Simulation summary

## wurtzite zinc oxide in P6₃mc, oxygen vacancy adjacent to substitutional sodium on the zinc site, q = 0, S = 1/2, approximate Cs symmetry
DD-PBE0 on HSE06 geometries results
remark: this charge is never the stable one
summed spin population Σρ(Na): 0.09 electrons
summed spin population Σρ(O): 0.33 electrons
summed spin population Σρ(Zn): 0.58 electrons